- Zn at the coincidence interface of Ru(0001) with Ti(0001), one solute atom per 1.01 nm², matched at 16:13 surface cells, rotated by 13.9°, Ti strained by 2.2% and 2.2%: PBEsol (remark: the same calculation in r2SCAN missed its lab check; an idealized interface, with no sites tried inside the Ti; the conductor would break within itself first) Rice-Wang ΔW_sep per solute, solute retained on the cleaved Ti surface (< 0 embrittling) -0.32 eV
- Ru at the coincidence interface of Mo(110) with Ti(0001), one solute atom per 1.05 nm², matched at 15:14 surface cells, rotated by 0.4°, Ti strained by 1.4% and -0.6%: PBEsol (remark: the same calculation in r2SCAN missed its lab check; an idealized interface, with no sites tried inside the Ti; the partner has distorted; may depend strongly on the coverage; a lower, rearranged form isn't counted) Rice-Wang ΔW_sep per solute, solute retained on the cleaved Mo surface (< 0 embrittling) 2.04 eV
- Sb at the Mo/β-Si3N4 coincidence phase boundary, (110) plane of Mo against (0001) plane of β-Si3N4, area per solute 1.05 nm², supercell with 15:2 surface cells, rotation angle 19.5°, in-plane strains in Si3N4 of 3.6% and 1.5%: RPBE (remark: the same calculation in r2SCAN missed its lab check; an idealized interface, with no sites tried inside the Si3N4; the fracture surfaces are metastable; the parted face has a broken bond, near which the guest sits; includes a transfer of charge that parted faces wouldn't have) effect of solute on work of separation, per solute atom, Rice-Wang (positive = cohesion-enhancing, negative = embrittling), Si3N4-side fracture surface carrying the solute -1.22 eV
- interstitial B at the coincidence interface of Si-terminated CoSi2(111) with N-terminated wurtzite AlN(000-1), one solute atom per 1.10 nm², matched at 9:13 surface cells, rotated by 13.9°, AlN strained by 0.7% and 0.7%: r²SCAN (remark: this method missed its lab check; an idealized interface, with no sites tried inside the AlN; it's nearly two separate defects in one place; may depend strongly on the coverage; on the faces it's nearly two separate defects; the conductor would break within itself first; includes a transfer of charge that parted faces wouldn't have) effect of solute on work of separation, per solute atom, Rice-Wang (positive = cohesion-enhancing, negative = embrittling), AlN-side fracture surface carrying the solute -3.72 eV, solute effect on work of separation, ΔW_sep per unit area, solute on the AlN cleavage surface -0.54 J m-2
- Co at the fcc Ir Σ9 (221)[1-10] symmetric tilt GB, one impurity atom per 0.89 nm²: PBEsol (remark: only its sign in r2SCAN was checked against measurements) Rice-Wang change in cleavage work per impurity atom (negative when embrittling), impurity at its minimum-energy site on either cleaved surface -0.22 eV
- interstitial B atom at the TiN(111)/C54-TiSi2(001) coincidence interface with N termination on the TiN side, 1 solute per 1.38 nm², 7:19 surface-cell coincidence, twist 4.2°, TiN strain -3.1% and -3.6%, axes set so that a < b < c: RPBE (remark: the same calculation in r2SCAN missed its lab check; an idealized interface, with no sites tried inside the TiN; may depend strongly on the coverage; the host has moments that may be an artifact; the conductor would break within itself first; the fracture surfaces are metastable) effect of solute on work of separation, per solute atom, Rice-Wang (positive = cohesion-enhancing, negative = embrittling), TiSi2-side fracture surface carrying the solute -0.18 eV
- aluminum at the coherent heterophase boundary joining the (111) plane of iridium to the (0001) plane of ruthenium, Γ = 1/0.77 atoms/nm², 1:1 interface supercell, twisted by 0°, Ru lattice strained 0.5% and 0.5%: r²SCAN (remark: this method missed its lab check; an idealized interface, with no sites tried inside the Ru; the conductor would break within itself first) Rice-Wang ΔW_sep per solute, solute retained on the cleaved Ir surface (< 0 embrittling) -0.41 eV, change in the Griffith work of interfacial separation due to the solute (solute on the Ir fracture surface) -0.09 J m-2
- Zr segregant at the Σ11 (113)[1-10] STGB in fcc Rh, one impurity atom per 0.84 nm²: PBEsol (remark: only its sign in r2SCAN was checked against measurements) Rice-Wang change in work of separation per solute atom, solute left in its as-cleaved position (negative if embrittling) -0.17 eV
- Ga in hcp Ru at the symmetric tilt grain boundary with boundary plane (11-21) and rotation axis [1-100], one impurity atom per 0.84 nm²: PBEsol (remark: only its sign in r2SCAN was checked against measurements) Rice-Wang change in cleavage work per impurity atom (negative when embrittling), impurity at its minimum-energy site on either cleaved surface -1.49 eV
- Zn at the Cu/SiO2 coincidence phase boundary, (111) plane of Cu against the O-terminated (0001) plane of α-quartz SiO2, area per solute 0.66 nm², supercell with 4:1 surface cells, rotation angle 0°, in-plane strains in SiO2 of 2.8% and 2.8%: PBEsol (remark: the same calculation in r2SCAN missed its lab check; an idealized interface, with no sites tried inside the SiO2; the conductor would break within itself first; the bare oxygen-rich face may have a lower form) Rice-Wang ΔW_sep per solute, solute retained on the cleaved Cu surface (< 0 embrittling) 0.05 eV
- Zr at the Σ5 (001) twist grain boundary in bcc Mo, one solute atom per 0.99 nm²: PBEsol (remark: only its sign in r2SCAN was checked against measurements) Rice-Wang change in work of separation per solute atom, solute left in its as-cleaved position (negative if embrittling) -0.57 eV
- Sn substituting for Ir at the Σ5 (310)[001] symmetric tilt grain boundary in CsCl-type IrAl, one solute atom per 0.85 nm²: r²SCAN (remark: not checked against measurements) Rice-Wang change in cleavage work per impurity atom (negative when embrittling), impurity at its minimum-energy site on either cleaved surface -2.70 eV, change in the Griffith work of interfacial separation due to the solute (most stable site on either fracture surface) -0.51 J m-2, free-surface segregation energy ΔE_seg^FS in IrAl, relative to the solute on a substitutional bulk site, for the most stable site on either fracture surface (negative = segregation favored) -5.61 eV
- interstitial N at the (112)[1-10] symmetric tilt grain boundary in θ-CuAl2, one impurity atom per 0.83 nm²: RPBE (remark: not checked against measurements; it's nearly two separate defects in one place; on the faces it's nearly two separate defects; the fracture surfaces are metastable; may depend strongly on the coverage) Rice-Wang change in cleavage work per impurity atom (negative when embrittling), impurity at its minimum-energy site on either cleaved surface 0.01 eV
- Li-doped Σ3 (111)[1-10] symmetric tilt grain boundary of fcc Cu, one impurity atom per 0.66 nm²: r²SCAN (remark: only its sign was checked against measurements) Rice-Wang change in work of separation per solute atom, solute left in its as-cleaved position (negative if embrittling) -0.37 eV, change in the Griffith work of interfacial separation due to the solute (solute left at the site where cleavage finds it) -0.09 J m-2
- scandium at the coincidence-lattice interface between the (110) face of Mo and the (001) face of TiN, area per solute 0.84 nm², supercell with 12:10 surface cells, rotation angle 26.2°, in-plane strains in TiN of -1.9% and -4.1%: r²SCAN (remark: this method missed its lab check; an idealized interface, with no sites tried inside the TiN; the fracture surfaces are metastable) Rice-Wang ΔW_sep per solute, solute retained on the cleaved Mo surface (< 0 embrittling) -0.69 eV, change in the Griffith work of interfacial separation due to the solute (solute on the Mo fracture surface) -0.13 J m-2
- RhAl (CsCl prototype), Σ3 (111)[1-10] symmetric tilt grain boundary, Sn on Rh site, one impurity atom per 0.61 nm²: RPBE (remark: not checked against measurements; the fracture surfaces are metastable) Rice-Wang change in cleavage work per impurity atom (negative when embrittling), impurity at its minimum-energy site on either cleaved surface -2.56 eV
- interstitial B at the RhAl(110)/O-terminated α-quartz SiO2(0001) interface, area per solute 1.25 nm², supercell with 10:6 surface cells, rotation angle 0°, in-plane strains in SiO2 of 0.9% and -1.1%: PBEsol (remark: the same calculation in r2SCAN missed its lab check; an idealized interface, with no sites tried inside the SiO2; the partner has distorted; a lower structure may exist; the fracture surfaces are metastable; the conductor would break within itself first; the bare oxygen-rich face may have a lower form) effect of solute on work of separation, per solute atom, Rice-Wang (positive = cohesion-enhancing, negative = embrittling), RhAl-side fracture surface carrying the solute 0.47 eV